DFT results

formula	case	method	remark	average dynamical charge of Sc, Born (transverse) [e]	average dynamical charge of Hf, Born (transverse) [e]	average dynamical charge of V, Born (transverse) [e]	average dynamical charge of O, Born (transverse) [e]
tetragonal (P42/nmc) HfO2 with Sc on 6.25% of the cation sites and V on 6.25% of the cation sites	stress-free, one quasi-random Hf28Sc2V2O64 cell	r²SCAN+rVV10	the tetragonal cell is distorted, and is tetragonal only on average; the cell is held, and may deform if free	4.05	5.30	5.00	-2.60